Computed values

- In-Ga-Zn oxide (amorphous, 3:1:1 metal atomic ratio), O atom (neighbours Zn at 1.89 Å (which has 3 O), Zn at 1.97 Å (4 O), Zn at 2.04 Å (4 O), Zn at 2.12 Å (4 O); 3.14 Å from the defect) at an O vacancy (charge +2; the missing O was bonded to 1 In and 3 Zn; nearest metals Zn at 2.2 Å, Zn at 2.6 Å, In at 2.7 Å, Zn at 2.7 Å and Zn at 3.3 Å): r²SCAN ΔSCF (remark: not checked against measurements; a learned potential made the glass; without the cell's charged background, about 0.2 eV higher per unit of positive charge) O 1s core-level binding energy shift relative to the O average in the defect-free film 0.81 eV
- In-Ga-Zn oxide (amorphous, 3:1:2 metal atomic ratio), Ga atom (bonded to 5 O; 2.97 Å from the defect) at interstitial H (charge +1; as a hydroxyl; nearest metals In at 2.5 Å, Zn at 2.5 Å, Zn at 2.5 Å, Ga at 2.7 Å and Ga at 3.0 Å): LAK on r²SCAN geometries (remark: such values missed their lab check; a learned potential made the glass; the sign means little, as η is near 1) ⁷¹Ga quadrupole coupling C_Q (eQV_zz/h) 9.2 MHz
- the gas-phase dissociation POCl3⁻ → POCl2 + Cl⁻: ωB97M-V//ωB97X-D3(BJ) (remark: not checked against measurements) fragmentation energy at 0 K 1.75 eV
- WS + Cl⁻ channel of DEA to gaseous WSCl: PBE0-D3(BJ)//ωB97X-D3(BJ) (remark: not checked against measurements; a ground state's spin is unsure) E$_{th}$ (thermochemical, 0 K) 1.41 eV
- zinc-blende Ge$_{0.5}$Si$_{0.5}$, Ni on the Ge site (Ni$_{\mathrm{Ge}}$), dopant-favourable growth limit, (Δμ_Ni, Δμ_Ge) = (-1.05, 0) eV with respect to the elements: r²SCAN with HSE06 band edges (remark: not checked against measurements) defect formation energy at the valence band maximum (q = 0) 2.55 eV, defect formation energy at the valence band maximum (q = -1) 3.05 eV, defect formation energy at the valence band maximum (q = -2) 3.94 eV, defect formation energy at the valence band maximum (q = -3) 5.46 eV, defect formation energy with E$_{F}$ halfway between the VBM and CBM 2.50 eV
- monoclinic Ga$_{2}$O$_{3}$, C interstitial (C$_{\mathrm{i}}$), charge +2, C1 symmetry, local vibrational mode: the 3rd highest of 3: HSE06 at r²SCAN's lattice (remark: its lab check passed, but had no case like this; may lie within the host's longitudinal optical band) mode frequency (harmonic) 841 cm⁻¹
- a-InGaZnO$_{4}$ at a low density of 5.24 g/cm³, O atom (neighbours Ga at 1.86 Å (which has 4 O), Ga at 2.02 Å (5 O), In at 2.24 Å (6 O), In at 2.37 Å (5 O); 3.37 Å from the defect) at an O vacancy (charge 0; the missing O was bonded to 2 Ga and 1 Zn; nearest metals Zn at 1.5 Å, Ga at 1.5 Å, Ga at 2.6 Å, In at 3.3 Å and In at 3.8 Å): HSE06 on r²SCAN geometries (remark: such values missed their lab check; a learned potential made the glass; includes a lasting rearrangement of the glass) C_Q (e²qQ/h) of ¹⁷O -2.67 MHz, η$_{Q}$ 0.61
- gaseous TeI2, name: tellurium diiodide: ωB97X-D3(BJ) Te partial atomic charge (Hirshfeld) 0.11 e, Hirshfeld charge per I atom -0.06 e
- CaZnSn (P63mc), r2SCAN structure: HSE06 + Boltzmann transport with a constant relaxation time (remark: the same calculation in r2SCAN missed its lab check on Hall coefficients for a constant mean free path; the mean Hall coefficient's sign depends on the scattering that is assumed) ordinary Hall effect (OHE) coefficient in a weak a-axis magnetic field at 295 K (negative for electrons) 79.3 ×10⁻¹⁰ m³/C, weak-field ordinary Hall constant at 295 K for a c-axis field (positive if hole-like) 42.8 ×10⁻¹⁰ m³/C, ordinary R$_{H}$ at 295 K (low-field limit, directional average, negative if electron-like) 67.1 ×10⁻¹⁰ m³/C
- Si(100)-(2×1), with one OH and one H on each dimer, and every OH on the same side of the row, surface O atom (bonded to 2 H; donating an H bond to F, donating an H bond to O; 1.0 Å above the adsorbate-free surface's top heavy atom) beside reacted XeF2 (split into Xe (with no bond to the surface) and 2 × F (on Si)), coverage 0.85 per nm²: r²SCAN ΔSCF on r²SCAN+rVV10 geometries (remark: its lab check passed, but had no case like this; other products may be lower) O 1s core-level binding energy (CLBE, from the surface's pre-adsorption vacuum level, aligned to one measured peak) 537.18 eV
- reaction Ru(cod)(CO)3(g) + 2 CH3CH2OH(g) → Ru(s) + 2 CH3CHO(g) + 4 C2H4(g) + 3 CO(g), cod: 1,5-cyclooctadiene: optB88-vdW//rev-vdW-DF2 (remark: this method missed its lab check, putting depositions too far uphill) reaction energy from total electronic energies 5.30 eV, free energy of reaction, ΔG$_{r}$, at 200 °C and a partial pressure of 1 bar for each gas -0.06 eV, free energy of reaction, ΔG$_{r}$, at 300 °C and a partial pressure of 1 bar for each gas -1.05 eV, free energy of reaction, ΔG$_{r}$, at 400 °C and a partial pressure of 1 bar for each gas -2.02 eV
- aqueous conversion of [In(CH3N5)(OH)2(H2O)3]⁺ (distorted octahedral, singlet, ligand bound by 1 ring N, protonated at ring N) to [In(CH2N5)(OH)(H2O)4]⁺ (octahedral, singlet, ligand bound by 1 ring N), balanced by liquid water; ligand, in any protonation state: 5-aminotetrazolate: LC-ωPBE-D3(BJ)/SMD//B3LYP-D4 with no outer waters (remark: not checked against measurements) standard Gibbs free energy change at 25 °C 6.6 kJ mol⁻¹
- the reaction COH* → OH* + C* on Mo(321): harmonic transition-state theory on RPBE//rev-vdW-DF2 log10 of the forward rate coefficient in s⁻¹ at 200 °C 10.5, log10 of the forward rate coefficient in s⁻¹ at 300 °C 11.0, log10 of the forward rate coefficient in s⁻¹ at 400 °C 11.3, log10 of the site-normalized backward rate constant in s⁻¹ at unit coverages, 300 °C -5.1
- oxygen vacancy near the a-Al$_{2}$O$_{3}$/a-InGaZn$_{4}$O$_{7}$ interface, 2.2 Å into the amorphous InGaZn$_{4}$O$_{7}$ from interface 1, site bonded to 4 Zn, E$_{F}$ at the VBM of amorphous InGaZn$_{4}$O$_{7}$, vs. O$_{2}$ molecules: r2SCAN (remark: one site in one model; a lower structure may be missing; not checked against measurements) E$_{form}$(q = +2) 2.10 eV
- amorphous GeO2, reaction Ge-O + HF → Ge-F + H-O of one molecule with one Ge-O bond, at one 1.75 Å bond picked as typical, with the attacked Ge bonded to 4 O, and the leaving O to 2 Ge at an angle of 132° to the bond, in the product: r²SCAN+rVV10 (remark: a learned potential made the glass; the attacked bond doesn't fully break) partial charge of the attacked germanium from Bader analysis 2.56 e, QTAIM charge of the leaving O atom -1.30 e, q$_{Bader}$(F of the molecule) -0.76 e, atoms-in-molecules (AIM) net charge of the transferred hydrogen 0.69 e
- short-circuited TiN(111)/ZrO$_{2}$(001)/TiN(111) capacitor with a polar Pca2_1 film and Ti-terminated electrodes, NaCl-type TiN strained onto a film of 6 cation planes, sharp-interface monodomain model, polarization relative to the cubic CaF₂-type structure: LDA on r²SCAN+rVV10 geometries (remark: the same calculation in HSE06 missed its lab check; the film is so thin that its interfaces distort its middle; a band edge may be pinned at the Fermi level) electron SBH at the interface on the tail side of the polarization vector 0.51 eV, n-type Schottky barrier with polarisation pointing towards the interface 0.29 eV, Φ$_{p}$ (P pointing away from the interface) 3.23 eV, p-type SBH (polarization into the interface) 3.45 eV